When the recoil ejection of B from the surface of unsupported ML h-BN (one trajectory, outermost B atom with 3 B-N bonds to the surface given 20.46 eV at 50° from the outward surface normal, random unshadowed azimuth, cell area 4.06 nm², T = 0 K) is calculated with r2SCAN molecular dynamics, the potential energy change at 82.53 fs is 17.70 eV. When an O atom (neighbours Ga at 1.86 Å (which has 4 O), Ga at 1.86 Å (5 O), In at 2.25 Å (6 O)) in amorphous phase of In-Ga-Zn-O with 1:2:1 cation stoichiometry (undefected host, quenched structure no. 7, broadening width 1 eV, energies corrected to reproduce the experimental peak in ZnO) is calculated with r2SCAN with half a core hole (remark: such values missed their lab check; a learned potential made the glass), the E_onset (O K-edge, σ = 0.25 Mb) is 532.29 eV, the spectral centroid Ec of the oxygen K-edge absorption in the range 528 to 548 eV is 539.07 eV, the O K-edge XANES peak energy (peak 1 of 3) is 534.4 eV, the hν at the 2nd of 3 O K-edge absorption maxima is 538.5 eV and the oxygen K-edge NEXAFS peak position (3rd peak out of 3) is 547.3 eV. When the reaction H(g) → H(surface) on H-covered Nb(110) at a coverage of 13.0 H atoms/nm², starting from the clean surface (cell area 0.92 nm²) is calculated with rev-vdW-DF2//r2SCAN+rVV10 (remark: r2SCAN+rVV10 missed its lab check), the mean differential reaction energy over the range from zero to this coverage is -3.34 eV. We ran r2SCAN+rVV10//rev-vdW-DF2 on the sublimation Ga2(CH2SiMe3)4(OSiMe3)2(s) → Ga2(CH2SiMe3)4(OSiMe3)2(g) (CH2SiMe3 has SMILES C[Si](C)(C)[CH2-]) (molecular crystal, space group P-1, 2 formula units per primitive cell, hypothetical packing copied from the In analogue) (remark: the same calculation in rev-vdW-DF2 missed its lab check on differences between like compounds) and found that its electronic energy change on sublimation (no vibrational terms) is 155.0 kJ/mol and its ΔH_subl at 298 K (est., static energy less 2RT) is 150.0 kJ/mol. When adsorbed Ru(CO)₅ on Al/Ru-terminated RuAl(110) is calculated with optB88-vdW//rev-vdW-DF2 (remark: the same calculation in rev-vdW-DF2 missed its lab check; a pose with a barely broken bond is lower; some starts fell apart, so it may be short-lived), the surface binding energy of the adsorbate, Eb (negative if bound) is -4.01 eV and the formation energy (reference phases: Ru(s), CH₄(g), H₂O(g), H₂(g)) is 5.83 eV. We ran r2SCAN+rVV10 on the reaction Zr-O-H* + TiCl4 → Zr-O-TiCl3* + HCl (next cycle's ligand exchange; following O-H* + ZrCl4 → O-ZrCl3* + HCl and then O-ZrCl3* + H2O → O-ZrCl2(OH)* + HCl and then O-ZrCl2(OH)* + H2O → O-ZrCl(OH)2* + HCl and then O-ZrCl(OH)2* + H2O → O-Zr(OH)3* + HCl; the grafted Zr is bonded to one O and one OH of the surface) on OH-terminated α-cristobalite SiO₂(101) with 4.9 OH nm⁻² as single silanols (simulation cell of area 1.63 nm²) and found that its slab HOMO energy vs. vacuum before reaction is -7.67 eV and its pre-reaction slab LUMO (vs. vacuum) is -1.26 eV. When Ni_{Sn} in rutile tin dioxide (charge -1, spin 3/2, about D2h symmetry, nucleus: Ni with 6 O at 2.00 to 2.03 Å, part of the defect and with the most spin) is calculated with r2SCAN on HSE06 geometries (remark: transition-metal guests' couplings missed their lab check; the ground state is unsure; much of the isotropic part may be the PAW potential's error; the orbital term is left out, and may be large), the isotropic ⁶¹Ni hyperfine interaction is 61.3 MHz. We ran HSE06 hybrid DFT on La on Mo's site in free-standing monolayer 2H-MoSe2 (remark: the spin is unsure; such sites, shapes and spins missed their lab check) and found that its net spin magnetic moment (q = +1) is 2 μB, its net spin magnetic moment (q = 0) is 3 μB and its net spin magnetic moment (q = -1) is 2 μB. When Ir(Me-amd)(CO)₂(g) + CH₃OH(g) → Ir(CH₃O)(CO)₂(g) + HMe-amd(g) (HMe-amd: N,N'-dimethylacetamidine, Me-amd: N,N'-dimethylacetamidinate) is calculated with PBE0-D3(BJ)//ωB97X-D3(BJ) (remark: the same calculation in ωB97M-V missed its lab check on transition metals' reaction enthalpies), the ΔH_rxn at 298 K is 125.8 kJ/mol. We ran LAK on O_i defect in an MIM stack, Ru(0001)/a-HfO₂/Ru(0001) (3.0 Å from the outermost electrode layer at interface 1, areal density 10.5×10¹³ cm⁻²) (remark: one site in one model; includes another atom's leaving its site) and found that its electrons donated by the defect to the electrode (Bader) is -0.97 and its Q_Bader(O) is -1.27 e. We ran r2SCAN meta-GGA on InAs (indium arsenide) (#216) (isotropic in-plane tensile strain, (100) orientation, out-of-plane lattice spacing optimized) and found that its out-of-plane strain at 0.8% biaxial strain is -0.9 %, its out-of-plane strain at 2% biaxial strain is -2.2 %, its out-of-plane strain at 4% biaxial strain is -4.6 %, its out-of-plane strain at 6% biaxial strain is -7.0 %, its out-of-plane strain at 8% biaxial strain is -9.5 % and its out-of-plane strain at 10% biaxial strain is -12.1 %. We ran HSE06 on r2SCAN geometries on an O atom (bonded to 1 In, 2 Ga and 1 Zn; to 2 Ga and 1 Zn without the defect; 3.61 Å from the defect) at an O vacancy (charge +2; the missing O was bonded to 1 In and 2 Ga; nearest metals Ga at 1.8 Å, In at 2.4 Å, Ga at 2.7 Å, Ga at 3.2 Å and In at 3.6 Å) in amorphous phase of In-Ga-Zn-O with 1:1:2 cation stoichiometry (remark: such values missed their lab check; a learned potential made the glass) and found that its oxygen-17 quadrupolar coupling C_Q is 2.90 MHz.